DFT results

Crystal, Space group, Case, Method, Remark, Result
monoclinic HfO2, #14, "Al(Hf)–Ta(Hf), charge -1, spin 1/2, about C1 symmetry, nucleus: Hf with 7 O at 2.05 to 2.29 Å, 3.24 Å from the atom with the most spin", DD-PBE0 on HSE06 geometries, hardly checked against measurements for such a metal; the isotropic part lacks core polarization, isotropic ¹⁷⁷Hf hyperfine coupling a -8.69 MHz; axial ¹⁷⁷Hf hyperfine coupling b (A∥ = a + 2b) 0.97 MHz
amorphous phase of In-Ga-Zn-O with 1:2:1 cation stoichiometry, -, "O atom (bonded to 1 Ga and 2 Zn; to 1 In, 1 Ga and 2 Zn without the defect; 3.08 Å from the defect) at an O vacancy (charge 0; the missing O was bonded to 1 In, 1 Ga and 1 Zn; nearest metals Ga at 1.7 Å, In at 1.8 Å, Zn at 1.9 Å, Ga at 3.7 Å and In at 4.0 Å)", HSE06 on r2SCAN geometries, such values missed their lab check; a learned potential made the glass, quadrupole coupling C_Q of ¹⁷O 5.19 MHz
In substituted for one N atom 4.3 Å below the TiN(100) surface, -, -, r2SCAN+rVV10 on rescaled rev-vdW-DF2 geometries, "the same calculation in rev-vdW-DF2 missed its lab check on pure metals; run without spin, though it may be magnetic", "substitution energy (In taken from gaseous InH3 minus 3/2 H2, N returned to gaseous NH3 minus 3/2 H2) 9.15 eV"
intermediate along the aqueous pathway breaking the Si–N bond of the Si3N4 model cluster Si(OH)3-NHSiH3 with H3PO4, -, "no further explicit waters, etchant at 1 mol/L, associative path; at this point: adduct", B3LYP-D4/C-PCM, -, Si-N distance (bond to the leaving group) 1.981 Å
amorphous In-Ga oxide (In:Ga = 1:1), -, "O atom (bonded to 3 Ga; 3.84 Å from the defect) at interstitial H (charge +1; as a hydroxyl; nearest metals In at 2.4 Å, Ga at 2.4 Å, Ga at 2.5 Å, In at 2.6 Å and In at 3.8 Å)", LAK on r2SCAN geometries, such values missed their lab check; a learned potential made the glass, quadrupole coupling C_Q of ¹⁷O 6.47 MHz
[Sn(H2O)5]²⁺(aq) + NH3(aq) ⇌ [Sn(NH3)(H2O)4]²⁺(aq) + H2O, -, -, PBE0-D3(BJ)/SMD//B3LYP-D4 with no outer waters, the same calculation in ωB97M-V/SMD missed its lab check; the method's mean absolute error on like measurements is 10.0 log units, log10 of the binding constant at 25 °C 6.6
amorphous phase of In-Ga-Zn-O with 1:4:1 cation stoichiometry, -, "O atom (bonded to 1 In, 1 Ga and 1 Zn; 3.74 Å from the defect) at an O vacancy (charge 0; the missing O was bonded to 1 In and 2 Ga; nearest metals Ga at 1.3 Å, In at 1.9 Å, Ga at 2.0 Å, Zn at 3.3 Å and Ga at 3.4 Å)", r2SCAN meta-GGA, not checked against measurements; a learned potential made the glass; with the core hole its sign may differ, initial-state O 1s binding-energy shift (relative to its element's mean in the defect-free film) -0.57 eV; initial-state O 1s binding-energy shift (relative to the same atom without the defect) -0.07 eV
reaction Ni(EtCp)2(g) + 28 O3(g) → Ni(s) + 14 CO2(g) + 9 H2(g) + 28 O2(g), -, -, ωB97M(2) with measured sublimation enthalpies, the same calculation in ωB97M-V missed its lab check, reaction enthalpy at 298 K -109.34 eV
ScAl7N8, Cm, "K on Al's site, an ordered alloy, on the 2a site with 4 N neighbours at a mean 1.91 Å", HSE06 hybrid DFT, -, "distance from the K atom to its nearest neighbour, N (charge -1) 2.34 Å; displacement of the K atom from the lattice site (charge -1) 0.20 Å; distance from the K atom to its nearest neighbour, N (charge -2) 2.38 Å; displacement of the K atom from the lattice site (charge -2) 0.09 Å"
bare wurtzite ZnO(10-10) surface, -, "C atom (in C6H18HfN3; bonded to 3 H and N; one of 6 alike) of the adsorbed product of the step Hf(NMe2)4 → Hf(NMe2)3* + NMe2*, surface coverage 0.75 nm⁻²", PBEsol ΔSCF on r2SCAN+rVV10 geometries, not checked against measurements; the product may have lower forms, "core-level C 1s binding-energy shift (relative to C bonded to 3 H and N in gaseous Hf(NMe2)4, a mean over 8 such atoms) -0.10 eV"
bare Ru(0001), -, "ordered monolayer of the carboxylic acid C12H25NO2 (R-COOH → RCOO* + ½ H2, R = 11-aminoundecyl), 4.54 molecules per nm², 2 per cell", optB88-vdW on rev-vdW-DF2 geometries, not checked against measurements; noisy by about 0.05 eV, work function of the uncoated surface 5.32 eV
amorphous In-Ga-Zn oxide (In:Ga:Zn = 3:2:1), -, "O atom (neighbours Ga at 1.86 Å (which has 4 O), Ga at 2.02 Å (5 O), In at 2.12 Å (6 O), In at 2.18 Å (6 O)), defect-free, quenched sample 5, 1 eV broadening, energy scale calibrated to ZnO's measured peak", LAK with a full core hole on r2SCAN geometries, such values missed their lab check; a learned potential made the glass, onset of the O K-edge absorption (where the cross-section reaches 0.25 Mb) 532.93 eV; centroid of the O K-edge absorption (over 528 to 548 eV) 538.88 eV; peak energy of the O K-edge absorption (1st of 2 peaks) 535.0 eV; peak energy of the O K-edge absorption (2nd of 2 peaks) 539.8 eV
Cl elimination from adsorbed SiH2Cl2 to adsorbed SiH2Cl on Si-terminated CoSi2(111) already carrying 9.0 Cl/nm², -, 1.12 nm² surface supercell, harmonic transition-state theory on optB88-vdW//rev-vdW-DF2, "the same calculation in rev-vdW-DF2 missed its lab check on clean surfaces' barriers; the barrier may be too high, as the path starts above the reactants' lowest state; may include a further rebuilding of the surface", "log10 of the reaction probability per collision from the gas (300 °C, if the layer doesn't block it) -34.0"
amorphous Ga-Zn-O with Ga:Zn = 1:5, -, "Zn atom (bonded to 4 O at 1.96 to 2.16 Å), melt-quench model no. 6, without defects", r2SCAN meta-GGA, such values missed their lab check; a learned potential made the glass, quadrupole coupling C_Q of ⁶⁷Zn 18.3 MHz; field-gradient asymmetry η 0.18
4-layer GaSe stack with AbbA BaaB AbbA BaaB stacking, -, "site letters run upward through the stack, cations lowercase and anions uppercase", optB86b-vdW, not checked against measurements, lattice constant (fixed at the lone layer's) 3.773 Å; electrostatic potential step (vacuum above minus below) 0.0 mV; out-of-plane 2D polarization (positive upward) 0.000 pC/m
Si-H cleavage reaction between F⁻(aq) and the SiH(GeH3)(OH)-H cluster model of SiGe, -, "3 added explicit waters, c(etchant) = 1 mol/L, along the associative path", LC-ωPBE-D3(BJ)/SMD//B3LYP-D4, "this method missed its lab check; the change with temperature is unreliable; rough, as its top isn't a saddle", "log10 of the Eyring rate per bond in s⁻¹ (80 °C, 1 mol/L of etchant) -2.6"